Simulation summary

* C4 Mo1 W1 Zr2 in P2/m, No. 10, neutral missing Mo atom (VMo), 32-atom cell: r2SCAN+SOC density of states within about 0.4 eV of the Fermi level 0.303 states/eV per atom
* Al1 K1 O6 Ti2 (1 1 0) in C2/c, No. 15, 13.5 Å film: r2SCAN calculated smallest direct gap 4.357 eV
* Fe3 Ir6 Ni5 in Amm2, No. 38: PBEsol bulk modulus 265 GPa
* Ge2 Si3 Sn2 in Cm, No. 8, neutral missing Sn atom (VSn) (next to 3 Si and 1 Sn), 42-atom cell, from the pure elements: r2SCAN+rVV10 (remark: doubtful: it includes the strain energy of another functional's geometry) formation energy 1.20 eV
* Au1 Bi1 Cs2 in Cmcm, No. 63: HSE06 calculated widest gap near the Fermi level 1.331 eV, calculated gap between filled and empty levels 1.331 eV
* Al1 As2 Ga1 In4 P4 in Cm, No. 8: LDA (remark: doubtful: it includes the strain energy of another functional's geometry) formation energy -0.27 eV per atom
* Ti1 V1 Zn4 (1 1 0) in P4/mmm, No. 123, 9.6 Å film: WC (remark: doubtful) density of states within about 0.2 eV of the Fermi level 0.577 states/eV per atom, spin polarisation near the Fermi level -4.59 %, largest spin moment on one atom 1.753 μB
* Au1 Zr8 (1 0 0) in I4/mmm, No. 139, 9.6 Å film: HSE06 (remark: doubtful: it includes the strain energy of another functional's geometry) surface energy 1.82 J/m²
* Pa in I4/mmm, Sc substituting for Pa, 1 in 32: r2SCAN substitution energy 0.56 eV
* S5 Se1 Te2 Zn8 in P3m1, No. 156, neutral missing S atom (VS) (site 5 of 5), 64-atom cell: HSE06 mean outward shift of the defect site's first shell of neighbours -0.197 Å, largest shift of a host atom 0.751 Å
* Rh1 Ta1 Zr2 (1 1 0) in P4/mmm, No. 123, 7.0 Å film: r2SCAN density of states within about 0.2 eV of the Fermi level 1.290 states/eV per atom
* Al1 Ba1 Si2 Zn1 in I-4m2, No. 119: HSEsol density of states within about 0.2 eV of the Fermi level 0.335 states/eV per atom
* Ga1 La1 Rh1 in P6_3/mmc, No. 194: PET-OMAD-S (machine-learned potential) (remark: doubtful: it relaxed to a cell whose proportions differ from the given one's by over 8%; without LO-TO splitting) highest zone-center phonon 189 cm⁻¹
* Ge1 Pt3 Si2 Ti3 in Imm2, No. 44, neutral missing Ti atom (VTi) (site 2 of 2), 36-atom cell, from the pure elements: HSE06 (remark: doubtful: it includes the strain energy of another functional's geometry) formation energy 5.08 eV
* Mn4 N3 Zn1 in P6_3/mmc, No. 194: LDA (remark: doubtful: it includes the strain energy of another functional's geometry) formation energy -0.58 eV per atom
* HfSn2PtS8 in C2/m, In substituting for Sn, 1 in 4: HSE06 (remark: doubtful: the run may have ended in a false, metastable or unconverged electronic or spin state) calculated widest gap near the Fermi level 1.294 eV
* TaIr2Ga in I4/mmm: r2SCAN lattice constant a 4.028 Å, lattice constant c 7.416 Å, density 17.54 g/cm³, mean distance to the nearest neighbour 2.737 Å, shortest distance between two atoms 2.737 Å
* HfPt2S3Se3 in P3m1, Bi substituting for Se (site 2 of 3), 1 in 12: PBEsol (remark: doubtful: it includes the strain energy of another functional's geometry) substitution energy 2.43 eV
* SrBiO2Cl in P21/m: PBEsol bulk modulus 41 GPa
* Ag1 Ba2 Sr1 in Pnma, No. 62: PET-OMat-S (machine-learned potential) formation energy -0.15 eV per atom
* ordered Ba0.75Sr0.25O in Cmmm, No. 65: HSE06 calculated widest gap near the Fermi level 3.423 eV, calculated gap between filled and empty levels 3.423 eV
* Cu2 Ga2 Y1 in I4/mmm, No. 139: HSE06 density of states within about 0.4 eV of the Fermi level 0.384 states/eV per atom
* CaSi3 in I4/mmm, Ti substituting for Ca (17-fold site), 1 in 16: PBEsol density of states within about 0.4 eV of the Fermi level 0.365 states/eV per atom
* Cd1 Pb4 S1 Te4 in C2/m, No. 12, neutral antisite Te on the Pb sublattice (TePb) (next to 3 S and 3 Te), 30-atom cell: revPBE0 calculated widest gap near the Fermi level 1.318 eV, calculated gap between filled and empty levels 1.318 eV